[r2SCAN+rVV10] Mg3VS4 (P63/mmc): shear modulus = 60 GPa, Young's modulus = 147 GPa
[r2SCAN] hexagonal Mo2Os7C (P-6m2): shear modulus = 232 GPa, Young's modulus = 582 GPa
[r2SCAN] orthorhombic Mg2ZnO3 (Immm): shear modulus = 110 GPa, Young's modulus = 274 GPa
[r2SCAN] hexagonal NaRh3Ga2 (P6/mmm): shear modulus = 54 GPa, Young's modulus = 142 GPa
[r2SCAN] Ni2(PO4)F (P21/c): shear modulus = 46 GPa, Young's modulus = 117 GPa
[r2SCAN] orthorhombic HgS (Pnma): shear modulus = 10 GPa, Young's modulus = 25 GPa
[r2SCAN] tetragonal Hf3Si (I-4): shear modulus = 72 GPa, Young's modulus = 183 GPa
[r2SCAN] hexagonal Ni2Be5 (P6/mmm): shear modulus = 97.7 GPa, Young's modulus = 244 GPa
[r2SCAN] monoclinic Mg5Hf7Zr2N14 (C2/m): shear modulus = 164 GPa, Young's modulus = 395 GPa
[r2SCAN] monoclinic PtPHS (Pc): shear modulus = 25 GPa, Young's modulus = 63 GPa
[r2SCAN] cubic Fe2CoRh (Fm-3m): shear modulus = 88 GPa, Young's modulus = 231 GPa
[r2SCAN+rVV10] orthorhombic ZnInGeN3 (C2221): shear modulus = 80 GPa, Young's modulus = 207 GPa